formula	theory	remark	ε_∞	relative permittivity ε_r (static)
amorphous Si71B21Ca8 oxynitride with 20% N	r2SCAN+rVV10	a learned potential made the glass	2.47	5.23
amorphous 57Ta2O5·43Al2O3	r2SCAN+rVV10	a learned potential made the glass	3.69	13.5
amorphous Si92Ca8 oxide	r2SCAN+rVV10	a learned potential made the glass	2.26	4.77
amorphous 75SiO2·20.6Na2O·4.4B2O3	r2SCAN+rVV10	a learned potential made the glass	2.22	5.72